- monolayer GaInS<sub>3</sub> in the α-In<sub>2</sub>Se<sub>3</sub> structure with atomic sequence S–Ga–S–In–S from bottom to top, the polar form is the one with its fourfold metal below, in a form that is polar, but stacked as AbBaC, on the polar form's lattice: DFT (LDA) (remark: not checked against measurements) ΔE relative to the polar phase 5.05 meV per 5-atom cell